First-principles data

[PBE+D3] gamma'-Bi₂MoO₆ (remark: D3 may have made this false): a = 17.286 Å, lattice parameter b = 22.579 Å, unit-cell edge length c = 5.576 Å, angle β between lattice vectors a and c = 90.32 deg